DFT results

When MnFe6Co in I4/mmm, No. 139 is calculated with PET-OMat-S (machine-learned potential), the configurational energy relative to the ordered P4/mmm structure containing 0% unlike pairs is 6.085 meV atom⁻¹.